wurtzite AlN with Zn on 16.7% of the cation sites and Zr on 16.7% of the cation sites, (0001) film at -3% biaxial strain, one quasi-random Al32Zn8Zr8N48 cell
functional: r²SCAN+rVV10
remark: not checked against measurements
vL along c at constant D: 9.01 km s⁻¹

a-InGaZnO4 at a low density of 5.24 g/cm³, O atom (neighbours Ga at 1.92 Å (which has 3 O), Zn at 1.93 Å (3 O), Zn at 1.94 Å (4 O), Zn at 2.08 Å (4 O); 2.83 Å from the defect) at an O vacancy (charge 0; the missing O was bonded to 2 Ga and 1 Zn; nearest metals Ga at 1.5 Å, Ga at 1.6 Å, Zn at 1.9 Å, Zn at 3.1 Å and Ga at 3.7 Å)
functional: r²SCAN ΔSCF
remark: not checked against measurements; a learned potential made the glass
ΔBE(O 1s) relative to the O mean in the defect-free film: 0.91 eV

amorphous indium gallium zinc oxide with an atomic ratio of In:Ga:Zn = 1:3:6, O atom (of a hydroxyl; neighbours Zn at 1.99 Å (which has 5 O), Zn at 2.00 Å (5 O), Ga at 2.21 Å (5 O); H at 0.989 Å; 0.99 Å from the defect) at interstitial H (charge -1; as a hydroxyl; nearest metals Zn at 2.4 Å, Zn at 2.4 Å, Zn at 2.6 Å, Ga at 2.7 Å and Ga at 2.8 Å)
functional: LAK ΔSCF on r²SCAN geometries
remark: a learned potential made the glass; metals trap two of the electrons, and in HSE06 such forms are almost never as stable as charge +1; includes a lasting rearrangement of the glass; without the cell's charged background, about 0.2 eV higher per unit of positive charge
ΔBE(O 1s) relative to the O mean in the defect-free film: 0.54 eV

CH3C(CH3)C(CH3)CH3 adsorbed on Al-terminated RuAl(100)
functional: detailed balance with unit sticking on optB88-vdW//rev-vdW-DF2
remark: the same calculation in rev-vdW-DF2 missed its lab check on binding energies
common logarithm of the desorption rate coefficient k_des in s⁻¹ at 200 °C: 10.8
common logarithm of the desorption rate coefficient k_des in s⁻¹ at 300 °C: 12.3
common logarithm of the desorption rate coefficient k_des in s⁻¹ at 400 °C: 13.2

clean (0001) surface of ruthenium, reaction Ru(dmbd)(CO)3 → Ru(dmbd)(CO)3* (between the inhibitors; Ru(dmbd)(CO)3 = tricarbonyl(2,3-dimethylbutadiene)ruthenium) at a full inhibitor layer of pyridine (bound by pyridine → pyridine*; 2.5 per nm²), 1.57 nm² cell, gas at 10 Pa
functional: transition-state theory on r²SCAN+rVV10
remark: not checked against measurements; from a constrained structure, not a true saddle; the inhibitors move aside, over an unknown barrier; the top may be a constrained point on the way into the layer; with estimated vibrations
lg(A/s⁻¹) for the forward reaction of the adsorbed reactant, T = 250 °C: 12.1
log10 of the rate constant from the adsorbed state in s⁻¹ at 250 °C: -6.8

clean (110) surface of tungsten, reaction HCOOH → O2CH* + H* (by O-H scission), 1.13 nm² cell
functional: r²SCAN+rVV10
remark: not checked against measurements
ΔEr for forming the adsorbed products from the non-interacting reactants: -3.17 eV

gaseous RhCp(C2Me2)(CO), C2Me2: 2-butyne
functional: ωB97M-V//PBE0-D3(BJ)
spin multiplicity 2S+1 of the electronic ground state: 1

amorphous indium gallium zinc oxide with an atomic ratio of In:Ga:Zn = 2:2:1, Ga atom (bonded to 4 O at 1.80 to 1.90 Å), defect-free, quenched sample 3
functional: LAK on r²SCAN geometries
remark: such values missed their lab check; a learned potential made the glass
NQCC C_Q for Ga-71: -21.3 MHz

bare TiN(100) slab, (2,4-dimethylpentadienyl)(ethylcyclopentadienyl)ruthenium adsorbed on a full inhibitor layer of bis(dimethylamino)dimethylsilane (bound by SiMe2(NMe2)2 → SiC4H12N* + C2H6N*; 1.1 per nm²), 1.78 nm² cell, gas at 10 Pa
functional: transition-state theory on optB88-vdW//r²SCAN+rVV10
remark: not checked against measurements; its electronic state is in doubt; with estimated vibrations
log10 θeq of the intact molecule at 250 °C, neglecting reactions: -7.4

cubic InP (F-43m), In-site Cd (Cd_In)
functional: r²SCAN+rVV10
minimum Cd–P interatomic distance in charge state -1: 2.54 Å
displacement of Cd from the lattice site in charge state -1: 0.00 Å

reaction Mo(C6H6)* + O* → Mo(cyclo[CCHCHCHCHCH])* + OH* on Mo(110)
functional: optB88-vdW//rev-vdW-DF2
remark: the same calculation in rev-vdW-DF2 missed its lab check
barrier height from the separately adsorbed reactants: 1.59 eV

amorphous indium gallium zinc oxide with an atomic ratio of In:Ga:Zn = 1:3:2, Zn atom (bonded to 4 O; 2.47 Å from the defect) at interstitial H (charge -1; as a hydroxyl; nearest metals Zn at 2.4 Å, Zn at 2.5 Å, Zn at 2.8 Å, In at 2.9 Å and Ga at 2.9 Å)
functional: r2SCAN meta-GGA
remark: not checked against measurements; a learned potential made the glass; metals trap two of the electrons, and in HSE06 such forms are almost never as stable as charge +1; without the cell's charged background, about 0.2 eV higher per unit of positive charge; with the core hole its sign may differ
initial-state Zn 1s core-level shift (CLS) from the mean Zn binding energy in the defect-free film: -0.30 eV
initial-state zinc 1s core-electron binding energy minus that of the same atom without the defect: -0.55 eV

Pt(111) with 8.4 F/nm² on the terrace, etch step *PtF5 + *F → PtF6(g) (the Pt is an adatom, and takes F from the terrace), 1.07 nm² cell
functional: transition-state theory on RPBE//r²SCAN+rVV10
remark: not checked against measurements; its electronic state is in doubt; the products lie above the transition state
log10 k_forward (s⁻¹) from the initial state, 25 °C: -0.5
log10 k_forward (s⁻¹) from the initial state, 250 °C: 5.0
log10 k_forward (s⁻¹) from the initial state, 600 °C: 7.9

isolated He⁰–Tc⁰ atom pair, lowest electronic state found, relative to the separate atoms
functional: scalar-relativistic CCSD(T)
remark: not checked against measurements
interaction energy at a separation of 0.3 Å: 777.4 eV
interaction energy at a separation of 0.35 Å: 550.5 eV
interaction energy at a separation of 0.4 Å: 394.5 eV
interaction energy at a separation of 0.45 Å: 285.9 eV
interaction energy at a separation of 0.5 Å: 210.0 eV
interaction energy at a separation of 0.6 Å: 118.3 eV

H-loss channel forming OsH3⁻ in DEA to gaseous OsH4
functional: B2GP-PLYP-D3(BJ)//ωB97X-D3(BJ)
remark: not checked against measurements; a ground state's spin is unsure
minimum energy thermochemically required for the reaction at 0 K: 1.79 eV

orthorhombic Sr3Sn5 (Cmcm), r2SCAN structure, axes b < a < c
functional: LAK
mean Fermi velocity vF: 4.95 ×10⁵ m/s

shorted FeCAP made of (001)-oriented Pca21 Hf0.5Zr0.5O2 and Mo(110) electrodes, 8 cation planes thick, ordered alloy, at +2% biaxial strain, bcc Mo strained to fit the film, abrupt single-domain model, polarization counted from cubic fluorite
functional: TASK on r²SCAN+rVV10 geometries
remark: not checked against measurements
internal electric field along the film normal (positive along the polarization): -0.6 MV/cm

wurtzite ZnO (10-10) slab model (space group P63mc, 6 cation layers, no substrate), 2×1 cell, with 2 × (O replaced by NH) on each face per 34 Å² cell
functional: LDA on r²SCAN+rVV10 geometries
remark: not checked against measurements; unsure, as the film's gap is nearly or fully closed in r2SCAN+rVV10
surface energy per unit area (mean of both faces, relative to the crystal and free NH3 and H2O at 0 K): 1.4 J/m²
energy relative to the bulk wurtzite (P63mc) phase and free NH3 and H2O at 0 K: 253.1 meV per cation
reaction energy relative to the bare film per O replaced by NH, with NH3 consumed and H2O released (negative if favorable): 0.330 eV

rutile TiO2 supercell (12 formula units) with 2 Zn and 4 Ta substituting for Ti atoms, lowest arrangement found, stress-free, space group Cmm2
functional: r²SCAN+rVV10
remark: not checked against measurements
relative contribution of O orbitals to the VB edge: 0.98
fraction of Ti character at the bottom of the conduction band: 0.76
fraction of Ta character at the bottom of the conduction band: 0.19

isolated Nb⁰–Os⁰ atom pair, lowest electronic state found, relative to the separate atoms
functional: scalar-relativistic Hartree-Fock
remark: not checked against measurements
interaction energy at a separation of 0.8 Å: 641.3 eV
interaction energy at a separation of 0.9 Å: 380.7 eV
interaction energy at a separation of 1 Å: 227.9 eV

monoclinic HfO2, Hf-site P (P_Hf), net spin 0 μB at charge +1 and 1 μB at charge 0, in a metastable form at charge +1
functional: HSE06 hybrid DFT
remark: one charge is never the lowest (negative U); the carrier changes its orbital on the way; one vibration describes it poorly; from an extrapolated curve; such barriers missed their lab check, and real ones can be far lower
ΔEb for electron capture, q = +1 (classical, from potential energy curves along the configuration coordinate): 0.20 eV
Marcus electron-capture barrier, q = +1: 0.03 eV

single K adatom on a freestanding 1T-PtSe2 monolayer
functional: dielectric-dependent range-separated hybrid r²SCAN
remark: depends on the cell's size; a charge is only barely stable; such values missed their lab check
(0/-) level relative to the valence band maximum: 2.46 eV
(0/-) level's depth below the conduction band minimum: 0.01 eV
absolute (0/-1) transition level (vacuum level = 0): -3.98 eV

clean Si(001) 2×1, reaction GeH3CH3(g) → GeH2CH3* + H* (dissociative adsorption) at the two atoms of one dimer (bare Si and bare Si), 2.36 nm² cell
functional: rev-vdW-DF2//r²SCAN+rVV10
remark: not checked against measurements
E_ads of the unreacted molecule (negative = bound): -0.57 eV
reaction energy ΔE, separated reactants → product: -2.26 eV

amorphous indium gallium zinc oxide with an atomic ratio of In:Ga:Zn = 10:1:1, O atom (bonded to 4 In; 2.60 Å from the defect) at interstitial H (charge -1; as H on metal; nearest metals In at 1.8 Å, In at 1.8 Å, In at 3.2 Å, In at 3.3 Å and In at 3.5 Å)
functional: r2SCAN meta-GGA
remark: such values missed their lab check; a learned potential made the glass; usually not the lowest form at this charge; includes a lasting rearrangement of the glass
¹⁷O quadrupole coupling constant (C_Q): 2.60 MHz
η (EFG): 0.44